Calculated properties

formula & space group & system & theory & remark & conduction band minimum below the vacuum level [eV] \\
\hline
rhombohedral MoSeTe & R3m & freestanding sheet, N = 2 layers & optB86b-vdW & doubtful & 4.92 \\